r2SCAN gives Sr₂ScGaS₅ (Cmc2₁) an average ħω_LO of 34 meV.

r2SCAN + SOC predicts that holes in Ca₆GeO₈ (Fm3̄m) has a largest ratio of power factor to scattering time at room temperature of 37 ×10¹⁰ W/(m K² s), a largest ratio of power factor to scattering time at 600 K of 55 ×10¹⁰ W/(m K² s) and a largest ratio of power factor to scattering time at 900 K of 55 ×10¹⁰ W/(m K² s).